Computed values

initially adsorbate-free Mo(110) slab with N added at an areal density of 7.2 nm⁻², recoil ejection of N from the surface, kick along the outward normal to the N atom, which has 3 N-Mo bonds to the surface and is outermost, 0.84 nm² cell at 0 K | r²SCAN | mean nitrogen-molybdenum bond length to the surface before the kick: 1.99 Å | Bader charge on the kicked N atom before the kick: -1.07 e | mean Bader charge on the bonded Mo neighbors before the kick: 0.51 e